First-principles data

Within RPBE, phosphorus at the Σ9 (114)[1-10] symmetric tilt grain boundary in bcc molybdenum (one segregated atom for every 0.84 nm² of boundary) (remark: the same calculation in r2SCAN missed its lab check) is found to have a segregation energy from a substitutional site in bulk Mo (negative if bound) (most stable site) of -1.92 eV. (dimethylamino)trimethylsilane adsorbed on amorphous TiO2 with 4.1 OH per nm² (1.46 nm² cell) was studied in r2SCAN+rVV10 (remark: one patch of a glass that a learned potential made), where its shortest distance from the molecule's N to the surface's Ti equals 2.36 Å, its elongation of the molecule's most stretched Si-N bond on adsorption equals 5 % and its net Bader charge of the adsorbed molecule equals 0.12 e. A pair made of C on the Al site and a native O interstitial in α-Al₂O₃ (No. 167) (0 charge state, S = 1/2, symmetry close to C1) was studied in PBEsol on HSE06 geometries (remark: this charge is never the stable one), where its net spin on all the Al atoms equals 0.00 electrons, its net spin on all the C atoms equals 0.06 electrons and its net spin on all the O atoms equals 0.94 electrons. PMe3 adsorbed on bare Cu(111) (molecular adsorption, coverage 1.14 nm⁻²) was studied in r2SCAN+rVV10, where its shortest bond from adsorbate P to surface Cu equals 2.23 Å and its largest change in P-C bond length on adsorption equals -0.017 Å. Within r2SCAN-D4//ωB97X-D3(BJ), the gas-phase dissociative electron attachment e⁻ + Rh(dmae)2 → Rh(dmae)⁻ + dmae (dmae: 2-dimethylaminoethoxo) (remark: not checked against measurements; a ground state's spin is unsure) is found to have a thermochemical threshold energy at 0 K of 4.21 eV. Within transition-state theory on ωB97M-V//r2SCAN+rVV10, the reaction O-Hf(NEtMe)2(OH)* + H2O → O-Hf(NEtMe)(OH)2* + HNEtMe (co-reactant's ligand exchange; following O-H* + Hf(NEtMe)4 → O-Hf(NEtMe)3* + HNEtMe and then O-Hf(NEtMe)3* + H2O → O-Hf(NEtMe)2(OH)* + HNEtMe; the grafted Hf is bonded to one O and one OH of the surface) on α-cristobalite SiO₂(101) terminated by 4.9 non-geminal single silanol groups per nm² (A = 1.63 nm² per surface cell) (remark: r2SCAN+rVV10 missed its lab check on barriers; a lower path may exist) is found to have a log10 of the rate constant of crossing the barrier in s⁻¹ (from the adsorbed state, 300 °C) of 8.5 and a log10 of the rate constant of crossing the barrier in s⁻¹ (from the adsorbed state, 400 °C) of 9.0. Within LC-ωPBE + transition-state theory with a kT/h prefactor, an N dangling bond (backed by two Si and one Ga) near the interface of Si3N4 on the polar faces of Al0.25Ga0.75N (1.4 Å into the amorphous Si3N4 from interface 1, the metal face, (0001), of Al0.25Ga0.75N against Si3N4, total charge 0, reaction: N• + H2 → N-H + H) (remark: one path at one site in one model; the dangling bond's spin starts on another atom; an end point may not be fully relaxed; not checked against measurements) is found to have a log10 of the zero-point-corrected forward rate per second (at 125 °C) of 4.3, a log10 of the zero-point-corrected forward rate per second (at 400 °C) of 8.1, a log10 of the zero-point-corrected reverse rate per second (at 125 °C) of 2.6 and a log10 of the zero-point-corrected reverse rate per second (at 400 °C) of 7.0. The (0001) I1 intrinsic stacking fault in BeO (No. 186) (3% tensile strain normal to the plane, including the work done against the constant normal stress) was studied in HSE06 on r2SCAN geometries (remark: not checked against measurements), where its fault energy equals 35.7 mJ/m². An O atom (bonded to 2 In, 1 Ga and 1 Zn; 2.77 Å from the defect) at an O vacancy holding two H (charge +2; as one H on metal and a hydroxyl; the missing O was bonded to 3 In; nearest metals In at 2.0 Å, In at 2.2 Å, In at 2.2 Å, Ga at 3.0 Å and Zn at 3.1 Å) in amorphous In-Ga-Zn-O (In:Ga:Zn = 4:2:3) was studied in r²SCAN (remark: such values missed their lab check; a learned potential made the glass), where its quadrupole coupling C_Q of ¹⁷O equals -2.59 MHz and its field-gradient asymmetry η equals 0.68. Within r²SCAN, an O atom (bonded to 2 In and 2 Zn; 2.74 Å from the defect) at an O vacancy holding one H (charge +1; as H on metal; the missing O was bonded to 1 In and 3 Zn; nearest metals Zn at 1.9 Å, Zn at 2.0 Å, Zn at 2.2 Å, In at 2.4 Å and Zn at 3.0 Å) in amorphous In-Zn mixed oxide with a molar In-to-Zn ratio of 1:1 (remark: not checked against measurements; a learned potential made the glass; without the cell's charged background, about 0.2 eV higher per unit of positive charge; with the core hole its sign may differ) is found to have an initial-state O 1s binding-energy shift (relative to its element's mean in the defect-free film) of 0.26 eV and an initial-state O 1s binding-energy shift (relative to the same atom without the defect) of 0.35 eV. Within HSE06 on r2SCAN geometries, an H atom (neighbours Zn at 2.20 Å (which has 4 O), In at 2.25 Å (5 O); nearest O at 1.83 and 2.63 Å; H at 0.787 Å) at an O vacancy holding two H (charge +1; as H2; the missing O was bonded to 2 In and 2 Zn; nearest metals In at 2.1 Å, Zn at 2.3 Å, In at 2.6 Å, Zn at 3.0 Å and Ga at 3.4 Å) in amorphous In-Ga-Zn oxide (In:Ga:Zn = 1:1:2) (remark: a learned potential made the glass; it may ionize in a larger cell; this form is never the stable one in HSE06) is found to have a net s spin on the atom (in its PAW sphere) of 0.033 electrons. h-BN-like GaN with 8.33% Er substitution on the cation sublattice, layers constrained to be planar (cell and ions relaxed to zero stress, single Ga₄₄Er₄N₄₈ SQS cell) was studied in r2SCAN+rVV10 (remark: not checked against measurements), where its lattice constant a equals 3.361 Å and its lattice constant c equals 4.701 Å. the Σ35 (513)[11-2] symmetric tilt grain boundary in rock-salt TiC was studied in r²SCAN (remark: not checked against measurements), where its work of separation to the crystal's plain, relaxed faces equals 5.17 J/m² and its work of cleaving the perfect crystal on the boundary's planes equals 7.52 J/m². An O atom (bonded to 2 In and 1 Ga at 1.81 to 2.18 Å) in amorphous In-Ga-Zn-O (In:Ga:Zn = 1:3:2) (pristine, quenched model 2) was studied in LAK on r2SCAN geometries (remark: such values missed their lab check; a learned potential made the glass), where its quadrupole coupling C_Q of ¹⁷O equals 3.44 MHz. the gas-phase dissociative electron attachment e⁻ + IrH(PF3)2 → Ir(PF3)2 + H⁻ was studied in ωB97M-V//ωB97X-D3(BJ) (remark: not checked against measurements), where its thermochemical threshold energy at 0 K equals 2.49 eV. the gas-phase reaction IrCl(CO)3 → IrCl(CO)2 + CO was studied in PBE0-D3(BJ) (remark: not checked against measurements), where its reaction enthalpy at 298 K equals 150.9 kJ/mol and its reaction entropy at 298 K and 1 bar equals 150 J/(mol K).